Relaxed structures from a DFT study of Sn on Ga's site at the threading edge (a-type) dislocation in GaN (P63mc)

They can include metastable forms and reference structures, such as a clean host or a free molecule. Learned potentials proposed many of the starting structures, and made any amorphous part.

The defect in the dipole's cell (Ga339N340Sn, charge -1), relaxed in r2SCAN:
680
Lattice="27.1075 0 -0.0001 1.6682 27.6389 -0.0003 0 0 10.3674" pbc="T T T"
Ga 16.176 0.216 -0.001
Ga 19.53 0.159 0.004
Ga 22.907 0.265 0.005
Ga 12.758 0.442 0.001
Ga 26.308 0.441 0.004
Ga 2.594 0.602 0.003
Ga 5.979 0.715 0.002
Ga 9.348 0.653 0.001
Ga 17.876 2.905 0.001
Ga 21.187 2.909 0.002
Ga 14.543 3.008 0
Ga 24.529 3.013 0.001
Ga 0.798 3.169 0
Ga 11.138 3.225 0
Ga 7.676 3.452 0.001
Ga 19.548 5.625 -0.001
Ga 18.023 8.401 0
Ga 21.154 8.39 -0.001
Ga 14.923 8.501 0.001
Ga 24.285 8.464 -0.001
Ga 27.378 8.614 -0.001
Ga 11.894 8.693 0.002
Ga 25.708 11.352 -0.001
Ga 3 14.528 -0.001
Ga 1.434 17.252 0.001
Ga 4.493 17.379 0.002
Ga 7.581 17.411 0
Ga 26.891 19.97 0.001
Ga 2.885 20.102 0.003
Ga 6.021 20.17 0.002
Ga 9.159 20.16 0
Ga 17.364 22.51 0
Ga 24.979 22.612 0.004
Ga 28.237 22.767 0.003
Ga 4.381 22.876 0.002
Ga 7.622 22.914 0
Ga 19.52 25.012 -0.001
Ga 22.955 25.112 0.003
Ga 26.387 25.355 0.004
Ga 2.648 25.509 0.003
Ga 5.986 25.617 0.001
Ga 9.301 25.623 0
N 18.021 8.404 1.949
N 21.154 8.391 1.949
N 14.918 8.511 1.948
N 24.288 8.468 1.949
N 27.387 8.628 1.946
N 11.889 8.715 1.944
N 3.291 8.848 1.933
N 9.055 9.114 1.902
N 6.108 9.221 1.887
N 19.604 11.167 1.938
N 22.669 11.207 1.939
N 16.553 11.252 1.938
N 25.702 11.37 1.942
N 13.558 11.458 1.94
N 1.592 11.583 1.939
N 10.629 11.758 1.928
N 4.533 11.854 1.923
N 7.598 11.926 1.921
N 21.125 13.938 1.925
N 18.091 13.971 1.923
N 24.121 14.113 1.936
N 15.115 14.2 1.934
N 27.108 14.331 1.94
N 2.987 14.549 1.936
N 12.154 14.463 1.934
N 9.126 14.63 1.934
N 6.045 14.657 1.934
N 19.603 16.624 1.88
N 22.548 16.84 1.925
N 16.659 16.925 1.924
N 25.522 17.08 1.939
N 13.694 17.194 1.932
N 1.425 17.27 1.942
N 4.488 17.39 1.942
N 7.582 17.421 1.941
N 10.663 17.357 1.938
N 18.25 19.583 1.89
N 23.836 19.813 1.93
N 15.323 19.916 1.918
N 26.88 19.978 1.944
N 2.88 20.104 1.948
N 12.27 20.079 1.938
N 6.019 20.171 1.948
N 9.159 20.163 1.945
N 17.517 22.484 1.95
N 19.529 0.149 1.974
N 16.174 0.203 1.97
N 22.913 0.247 1.97
N 12.761 0.409 1.968
N 26.309 0.406 1.966
N 2.594 0.57 1.967
N 9.35 0.629 1.971
N 5.981 0.694 1.971
N 17.874 2.89 1.966
N 21.186 2.893 1.966
N 14.542 2.987 1.967
N 24.531 2.99 1.964
N 0.801 3.138 1.964
N 11.139 3.195 1.971
N 4.216 3.317 1.969
N 7.678 3.441 1.982
N 19.545 5.617 1.959
N 16.287 5.663 1.961
N 22.804 5.652 1.959
N 12.992 5.798 1.966
N 26.093 5.762 1.96
N 2.315 5.93 1.963
N 9.594 6.067 1.978
N 5.736 6.203 1.972
N 20.906 19.594 1.958
N 21.428 22.385 2.016
N 24.905 22.587 1.97
N 14.146 22.716 1.955
N 28.215 22.748 1.959
N 4.375 22.862 1.957
N 7.624 22.903 1.956
N 10.871 22.856 1.954
N 19.509 25.037 1.979
N 22.972 25.133 1.974
N 16.038 25.266 1.963
N 26.389 25.321 1.967
N 2.647 25.48 1.963
N 12.639 25.487 1.962
N 5.986 25.595 1.963
N 9.303 25.603 1.963
Ga 19.596 18.384 2.525
Sn 19.465 21.281 2.488
Ga 19.528 2.001 2.595
Ga 16.193 2.055 2.594
Ga 22.878 2.087 2.595
Ga 26.252 2.237 2.596
Ga 12.804 2.252 2.596
Ga 2.543 2.408 2.597
Ga 9.374 2.484 2.6
Ga 5.964 2.552 2.599
Ga 17.905 4.734 2.594
Ga 21.181 4.735 2.594
Ga 14.612 4.829 2.594
Ga 24.474 4.826 2.593
Ga 0.692 4.969 2.593
Ga 11.243 5.031 2.601
Ga 4.094 5.155 2.596
Ga 7.719 5.298 2.64
Ga 16.433 7.503 2.595
Ga 19.581 7.458 2.594
Ga 22.743 7.492 2.594
Ga 13.324 7.627 2.597
Ga 25.893 7.597 2.594
Ga 1.883 7.747 2.594
Ga 10.294 7.84 2.6
Ga 4.873 7.951 2.592
Ga 18.055 10.24 2.592
Ga 21.147 10.227 2.592
Ga 24.231 10.306 2.593
Ga 14.995 10.35 2.593
Ga 27.271 10.47 2.592
Ga 11.993 10.56 2.591
Ga 3.158 10.682 2.589
Ga 9.072 10.919 2.593
Ga 6.078 10.998 2.588
Ga 19.6 12.993 2.585
Ga 22.665 13.035 2.588
Ga 16.547 13.081 2.586
Ga 25.677 13.211 2.589
Ga 13.559 13.302 2.587
Ga 1.56 13.424 2.589
Ga 10.598 13.578 2.591
Ga 4.541 13.66 2.592
Ga 7.58 13.725 2.592
Ga 21.127 15.746 2.579
Ga 18.063 15.782 2.572
Ga 15.102 16.041 2.581
Ga 24.102 15.952 2.58
Ga 27.082 16.175 2.589
Ga 12.137 16.296 2.587
Ga 2.985 16.374 2.592
Ga 9.109 16.45 2.591
Ga 6.042 16.475 2.592
Ga 22.441 18.678 2.556
Ga 16.703 18.764 2.575
Ga 25.408 18.923 2.587
Ga 13.753 19.035 2.58
Ga 1.358 19.103 2.591
Ga 4.464 19.219 2.592
Ga 7.587 19.249 2.591
Ga 10.695 19.188 2.588
Ga 23.278 21.585 2.56
Ga 15.753 21.71 2.567
Ga 26.612 21.793 2.584
Ga 2.769 21.932 2.59
Ga 12.468 21.903 2.581
Ga 6.007 22.001 2.59
Ga 9.233 21.994 2.587
Ga 21.284 24.211 2.586
Ga 17.715 24.306 2.582
Ga 24.732 24.405 2.595
Ga 14.288 24.545 2.583
Ga 28.109 24.573 2.592
Ga 4.339 24.695 2.591
Ga 7.643 24.739 2.59
Ga 10.944 24.691 2.588
Ga 19.513 26.908 2.593
Ga 22.913 26.978 2.589
Ga 16.096 27.106 2.591
Ga 26.316 27.148 2.596
Ga 2.599 27.311 2.595
Ga 12.684 27.329 2.592
Ga 5.976 27.437 2.594
Ga 9.32 27.448 2.593
Ga 7.549 8.419 2.72
N 24.472 4.848 4.55
N 16.438 7.5 4.541
N 19.583 7.458 4.542
N 22.741 7.493 4.541
N 13.336 7.617 4.538
N 25.883 7.594 4.538
N 1.859 7.734 4.531
N 10.318 7.816 4.53
N 4.831 7.923 4.518
N 7.536 8.13 4.52
N 18.05 10.227 4.534
N 21.147 10.216 4.534
N 14.985 10.332 4.533
N 24.236 10.291 4.534
N 27.278 10.447 4.533
N 11.979 10.537 4.532
N 3.163 10.662 4.527
N 9.052 10.869 4.513
N 6.088 10.96 4.504
N 19.595 12.975 4.523
N 22.675 13.014 4.526
N 16.531 13.06 4.524
N 25.698 13.179 4.529
N 13.537 13.276 4.528
N 1.578 13.4 4.531
N 10.577 13.549 4.524
N 4.554 13.637 4.523
N 7.575 13.702 4.52
N 21.127 15.725 4.512
N 18.052 15.762 4.504
N 24.141 15.9 4.517
N 15.085 16.014 4.519
N 27.104 16.148 4.532
N 12.12 16.271 4.527
N 3.001 16.354 4.532
N 9.101 16.432 4.529
N 6.046 16.459 4.531
N 19.59 18.392 4.452
N 22.543 18.582 4.482
N 16.704 18.733 4.504
N 25.435 18.895 4.531
N 13.749 19.012 4.525
N 1.372 19.088 4.538
N 4.471 19.21 4.539
N 7.589 19.241 4.537
N 10.692 19.175 4.534
N 18.998 21.34 4.543
N 23.347 21.589 4.53
N 15.715 21.722 4.529
N 26.631 21.798 4.545
N 2.775 21.939 4.548
N 12.46 21.906 4.54
N 6.01 22.008 4.547
N 9.233 21.998 4.544
N 14.284 24.575 4.55
N 19.529 2.029 4.56
N 16.19 2.081 4.561
N 22.882 2.123 4.556
N 12.799 2.285 4.561
N 26.253 2.271 4.556
N 2.544 2.44 4.56
N 9.369 2.51 4.569
N 5.965 2.575 4.569
N 14.614 4.848 4.555
N 17.907 4.75 4.553
N 21.182 4.753 4.552
N 0.685 4.992 4.551
N 11.243 5.058 4.564
N 4.088 5.181 4.56
N 7.701 5.313 4.594
N 21.295 24.246 4.571
N 17.714 24.346 4.555
N 24.736 24.442 4.563
N 28.113 24.6 4.555
N 4.342 24.716 4.554
N 10.943 24.71 4.551
N 7.645 24.756 4.552
N 19.515 26.934 4.571
N 22.918 27.031 4.558
N 16.09 27.143 4.559
N 26.319 27.188 4.559
N 2.603 27.344 4.557
N 12.678 27.36 4.558
N 5.979 27.463 4.559
N 9.319 27.472 4.559
Ga 18.296 19.62 5.113
Ga 17.507 22.475 5.105
Ga 16.174 0.225 5.186
Ga 19.53 0.176 5.19
Ga 22.918 0.287 5.192
Ga 12.761 0.437 5.184
Ga 26.309 0.44 5.189
Ga 2.594 0.601 5.186
Ga 9.35 0.65 5.184
Ga 5.98 0.713 5.185
Ga 17.875 2.909 5.185
Ga 21.188 2.915 5.186
Ga 14.542 3.01 5.184
Ga 24.532 3.019 5.185
Ga 0.798 3.168 5.184
Ga 11.138 3.224 5.184
Ga 4.215 3.352 5.182
Ga 7.676 3.451 5.184
Ga 19.548 5.626 5.183
Ga 16.293 5.672 5.182
Ga 22.804 5.664 5.182
Ga 12.999 5.807 5.179
Ga 26.087 5.775 5.179
Ga 2.308 5.941 5.172
Ga 9.591 6.084 5.174
Ga 5.746 6.243 5.167
Ga 18.022 8.4 5.184
Ga 21.154 8.389 5.183
Ga 14.922 8.5 5.185
Ga 24.286 8.463 5.183
Ga 27.38 8.614 5.182
Ga 11.894 8.694 5.185
Ga 3.278 8.827 5.179
Ga 9.015 9.057 5.17
Ga 6.124 9.168 5.159
Ga 16.546 11.24 5.183
Ga 19.602 11.159 5.182
Ga 22.673 11.197 5.183
Ga 25.711 11.349 5.182
Ga 13.547 11.438 5.181
Ga 1.598 11.562 5.18
Ga 10.606 11.729 5.178
Ga 4.546 11.828 5.177
Ga 7.592 11.902 5.177
Ga 21.126 13.928 5.181
Ga 18.084 13.963 5.179
Ga 24.139 14.082 5.181
Ga 15.101 14.182 5.175
Ga 27.121 14.309 5.181
Ga 12.135 14.44 5.179
Ga 3.001 14.529 5.183
Ga 6.048 14.642 5.182
Ga 9.116 14.613 5.181
Ga 19.593 16.637 5.184
Ga 22.588 16.772 5.182
Ga 16.655 16.911 5.162
Ga 25.534 17.056 5.182
Ga 13.687 17.172 5.175
Ga 1.434 17.253 5.185
Ga 10.658 17.343 5.181
Ga 4.493 17.38 5.185
Ga 7.581 17.412 5.184
Ga 23.843 19.778 5.196
Ga 15.347 19.899 5.17
Ga 26.881 19.966 5.188
Ga 2.88 20.101 5.187
Ga 12.281 20.069 5.178
Ga 6.021 20.17 5.185
Ga 9.164 20.16 5.183
Ga 24.945 22.606 5.189
Ga 14.147 22.728 5.158
Ga 28.216 22.763 5.185
Ga 4.375 22.875 5.184
Ga 7.626 22.913 5.182
Ga 10.874 22.866 5.177
Ga 19.513 25.051 5.205
Ga 22.992 25.204 5.215
Ga 16.045 25.289 5.181
Ga 26.388 25.354 5.193
Ga 2.646 25.506 5.187
Ga 12.643 25.509 5.18
Ga 5.986 25.615 5.185
Ga 9.304 25.62 5.183
Ga 21.009 19.244 5.305
Ga 21.798 22.52 5.316
N 18.222 19.575 7.038
N 26.314 0.412 7.149
N 2.596 0.573 7.15
N 17.873 2.891 7.149
N 21.186 2.894 7.15
N 24.535 2.996 7.148
N 0.802 3.141 7.148
N 19.544 5.618 7.143
N 16.287 5.664 7.145
N 22.804 5.653 7.143
N 26.094 5.764 7.143
N 2.316 5.93 7.146
N 18.021 8.406 7.133
N 21.153 8.392 7.133
N 14.919 8.512 7.132
N 24.287 8.469 7.133
N 27.388 8.627 7.13
N 11.89 8.714 7.127
N 3.292 8.847 7.117
N 9.055 9.114 7.086
N 6.108 9.22 7.07
N 19.604 11.172 7.122
N 22.668 11.211 7.124
N 16.555 11.256 7.123
N 25.705 11.365 7.126
N 13.557 11.456 7.122
N 1.593 11.581 7.122
N 10.629 11.758 7.112
N 4.534 11.853 7.106
N 7.599 11.926 7.105
N 21.123 13.95 7.11
N 18.096 13.985 7.11
N 24.129 14.101 7.119
N 15.114 14.196 7.115
N 27.112 14.326 7.123
N 2.99 14.547 7.12
N 12.153 14.461 7.118
N 9.126 14.629 7.117
N 6.046 14.656 7.118
N 19.603 16.688 7.098
N 22.582 16.815 7.107
N 16.651 16.909 7.095
N 25.536 17.07 7.121
N 13.692 17.19 7.117
N 1.433 17.267 7.125
N 4.492 17.389 7.126
N 7.583 17.421 7.125
N 10.663 17.356 7.122
N 21.021 19.529 7.089
N 23.891 19.806 7.117
N 15.309 19.914 7.11
N 26.908 19.978 7.127
N 2.892 20.105 7.13
N 12.262 20.079 7.121
N 6.023 20.171 7.131
N 9.157 20.164 7.128
N 21.776 22.445 7.145
N 17.361 22.509 7.075
N 24.988 22.596 7.132
N 14.09 22.733 7.117
N 28.241 22.753 7.137
N 4.382 22.865 7.138
N 7.621 22.905 7.137
N 10.855 22.861 7.133
N 16.027 25.271 7.147
N 26.403 25.331 7.15
N 2.653 25.484 7.146
N 12.631 25.494 7.144
N 5.987 25.597 7.146
N 9.3 25.605 7.146
N 19.53 0.149 7.158
N 16.177 0.196 7.156
N 22.922 0.264 7.155
N 12.759 0.411 7.151
N 9.348 0.632 7.154
N 5.981 0.695 7.155
N 14.543 2.986 7.151
N 11.139 3.196 7.154
N 4.216 3.318 7.153
N 7.678 3.442 7.166
N 12.992 5.798 7.15
N 9.594 6.067 7.161
N 5.737 6.203 7.155
N 19.513 25.006 7.175
N 23.005 25.179 7.172
Ga 16.68 18.728 7.748
Ga 19.527 2 7.78
Ga 16.196 2.051 7.778
Ga 22.882 2.095 7.782
Ga 26.254 2.24 7.78
Ga 12.804 2.253 7.78
Ga 2.544 2.409 7.781
Ga 9.373 2.486 7.784
Ga 5.964 2.553 7.783
Ga 17.905 4.734 7.778
Ga 21.18 4.736 7.778
Ga 14.613 4.829 7.778
Ga 24.475 4.83 7.778
Ga 0.693 4.971 7.777
Ga 11.244 5.032 7.784
Ga 4.094 5.156 7.78
Ga 7.718 5.299 7.823
Ga 16.433 7.504 7.779
Ga 19.581 7.459 7.778
Ga 22.742 7.493 7.778
Ga 13.324 7.627 7.781
Ga 25.893 7.598 7.778
Ga 1.883 7.747 7.778
Ga 10.294 7.84 7.784
Ga 4.874 7.951 7.776
Ga 18.056 10.242 7.776
Ga 21.146 10.229 7.776
Ga 24.23 10.307 7.777
Ga 14.996 10.352 7.777
Ga 27.273 10.467 7.777
Ga 11.993 10.559 7.775
Ga 3.159 10.681 7.772
Ga 9.072 10.918 7.776
Ga 6.079 10.997 7.772
Ga 19.602 12.999 7.771
Ga 22.663 13.041 7.773
Ga 16.551 13.088 7.771
Ga 25.682 13.204 7.775
Ga 13.558 13.299 7.77
Ga 1.564 13.421 7.773
Ga 10.598 13.577 7.775
Ga 4.543 13.659 7.776
Ga 7.58 13.724 7.776
Ga 18.075 15.803 7.766
Ga 21.127 15.768 7.764
Ga 24.121 15.935 7.777
Ga 15.099 16.032 7.765
Ga 27.093 16.169 7.774
Ga 12.134 16.293 7.771
Ga 2.991 16.371 7.777
Ga 9.109 16.448 7.775
Ga 6.044 16.473 7.776
Ga 19.634 18.5 7.767
Ga 22.509 18.656 7.788
Ga 25.445 18.913 7.775
Ga 13.738 19.029 7.767
Ga 1.375 19.1 7.777
Ga 4.47 19.218 7.776
Ga 7.588 19.248 7.775
Ga 10.69 19.186 7.772
Ga 23.391 21.595 7.784
Ga 15.624 21.731 7.755
Ga 26.652 21.797 7.773
Ga 2.783 21.933 7.773
Ga 12.436 21.906 7.764
Ga 6.009 22.002 7.773
Ga 9.225 21.995 7.77
Ga 21.327 24.153 7.813
Ga 17.693 24.306 7.769
Ga 24.748 24.406 7.777
Ga 14.272 24.555 7.767
Ga 28.117 24.576 7.776
Ga 4.342 24.697 7.775
Ga 7.642 24.74 7.774
Ga 10.938 24.694 7.771
Ga 19.521 26.889 7.781
Ga 22.923 26.995 7.792
Ga 16.093 27.109 7.774
Ga 26.32 27.154 7.781
Ga 2.601 27.314 7.779
Ga 12.68 27.334 7.775
Ga 5.976 27.439 7.777
Ga 9.319 27.45 7.776
Ga 7.55 8.418 7.904
Ga 18.547 21.239 7.857
N 19.529 2.019 9.745
N 16.192 2.076 9.744
N 22.878 2.111 9.743
N 12.798 2.288 9.745
N 26.252 2.272 9.74
N 2.544 2.441 9.744
N 17.908 4.747 9.737
N 21.181 4.75 9.736
N 14.615 4.847 9.739
N 24.47 4.845 9.735
N 0.684 4.992 9.735
N 11.243 5.059 9.747
N 4.087 5.181 9.743
N 16.439 7.5 9.725
N 19.583 7.458 9.725
N 22.74 7.492 9.725
N 13.338 7.617 9.721
N 25.882 7.593 9.722
N 1.858 7.734 9.715
N 10.318 7.816 9.714
N 4.831 7.923 9.702
N 7.536 8.13 9.704
N 18.052 10.229 9.717
N 21.147 10.217 9.718
N 14.988 10.334 9.717
N 24.234 10.293 9.718
N 27.276 10.448 9.718
N 11.979 10.535 9.716
N 3.163 10.662 9.711
N 9.052 10.869 9.697
N 6.088 10.96 9.688
N 19.598 12.982 9.707
N 22.671 13.02 9.71
N 16.539 13.069 9.708
N 25.693 13.182 9.716
N 13.536 13.272 9.712
N 1.577 13.398 9.715
N 10.577 13.548 9.708
N 4.554 13.636 9.707
N 7.575 13.701 9.704
N 21.132 15.739 9.689
N 18.071 15.791 9.693
N 24.127 15.912 9.713
N 15.079 16.003 9.704
N 27.105 16.143 9.717
N 12.116 16.268 9.711
N 3.002 16.352 9.716
N 9.099 16.43 9.713
N 6.046 16.458 9.714
N 19.649 18.495 9.675
N 22.517 18.617 9.708
N 16.665 18.701 9.676
N 25.46 18.883 9.716
N 13.73 19.007 9.709
N 1.383 19.085 9.723
N 4.474 19.209 9.723
N 7.587 19.24 9.721
N 10.684 19.173 9.717
N 18.626 21.314 9.688
N 23.507 21.602 9.733
N 15.61 21.736 9.719
N 26.679 21.803 9.736
N 2.791 21.939 9.732
N 12.426 21.908 9.725
N 6.011 22.008 9.73
N 9.223 21.998 9.728
N 17.679 24.351 9.736
N 24.751 24.446 9.745
N 14.266 24.581 9.734
N 28.119 24.604 9.74
N 4.344 24.718 9.738
N 10.936 24.713 9.735
N 7.643 24.757 9.736
N 16.084 27.152 9.742
N 26.321 27.191 9.743
N 2.604 27.347 9.742
N 12.674 27.366 9.742
N 5.978 27.465 9.743
N 9.317 27.474 9.743
N 9.368 2.513 9.753
N 5.965 2.577 9.753
N 7.7 5.314 9.778
N 21.28 24.126 9.777
N 19.516 26.913 9.753
N 22.907 26.992 9.759
Ga 6.124 9.168 10.343
Ga 19.626 16.716 10.328
Ga 18.24 19.574 10.34
Ga 21.02 19.735 10.324
Ga 15.327 19.897 10.346
Ga 21.562 22.129 10.313
Ga 4.215 3.353 10.366
Ga 16.294 5.671 10.365
Ga 22.803 5.662 10.366
Ga 13 5.807 10.362
Ga 26.086 5.773 10.363
Ga 2.307 5.941 10.356
Ga 9.591 6.085 10.358
Ga 5.745 6.243 10.351
Ga 3.277 8.827 10.363
Ga 9.015 9.057 10.354
Ga 16.55 11.246 10.365
Ga 19.603 11.165 10.365
Ga 22.672 11.202 10.366
Ga 13.546 11.436 10.365
Ga 1.597 11.562 10.365
Ga 10.606 11.729 10.362
Ga 4.546 11.828 10.361
Ga 7.592 11.902 10.361
Ga 21.125 13.946 10.36
Ga 18.094 13.984 10.358
Ga 24.132 14.094 10.364
Ga 15.1 14.177 10.361
Ga 27.12 14.308 10.365
Ga 12.135 14.438 10.363
Ga 6.047 14.642 10.366
Ga 9.115 14.612 10.365
Ga 22.563 16.832 10.358
Ga 16.647 16.898 10.355
Ga 25.532 17.054 10.364
Ga 13.685 17.169 10.358
Ga 10.656 17.342 10.366
Ga 23.865 19.791 10.353
Ga 12.27 20.07 10.363
Ga 14.094 22.738 10.365
Ga 10.857 22.869 10.365
Ga 16.031 25.302 10.363
Ga 12.634 25.516 10.365
